With B2GP-PLYP-D3(BJ)//ωB97X-D3(BJ), we obtain for the unimolecular decomposition of AlHF2(g) to AlF2(g) and H(g) (remark: not checked against measurements) a 0 K bond dissociation energy of 3.56 eV.
With PBE0-D3(BJ)//ωB97X-D3(BJ), we obtain for the gas-phase dissociation BCl(NH3) → B(NH3) + Cl (remark: not checked against measurements) a 0 K bond dissociation energy of 4.88 eV.
With ωB97M-V//ωB97X-D3(BJ), we obtain for the gas-phase dissociation MoCl4(NCMe)2 → MoCl4(NCMe) + MeCN (NCMe: acetonitrile) (remark: not checked against measurements) a 0 K bond dissociation energy of 0.50 eV.
With B2GP-PLYP-D3(BJ)//ωB97X-D3(BJ), we obtain for the unimolecular decomposition of VO2Br(g) to VO2(g) and Br(g) (remark: not checked against measurements) a 0 K bond dissociation energy of 4.24 eV.
Calculations on the gas-phase dissociation W(CO)2(NO) → W(CO)(NO) + CO with r²SCAN-D4//ωB97X-D3(BJ) (remark: not checked against measurements) yield a 0 K bond dissociation energy of 2.29 eV.
Calculations on the unimolecular decomposition of BCl(NH2)2(g) to B(NH2)2(g) and Cl(g) with ωB97M-V//ωB97X-D3(BJ) (remark: not checked against measurements) yield a 0 K bond dissociation energy of 5.40 eV.
Calculations on the gas-phase dissociation CF3Cl → CF2Cl + F with PBE0-D3(BJ)//ωB97X-D3(BJ) (remark: not checked against measurements) yield a 0 K bond dissociation energy of 5.09 eV.
With B2GP-PLYP-D3(BJ)//ωB97X-D3(BJ), we obtain for the gas-phase dissociation IrCp(CO)(PF3) → IrCp(PF3) + CO (remark: not checked against measurements; a ground state's spin is unsure) a 0 K bond dissociation energy of 3.36 eV.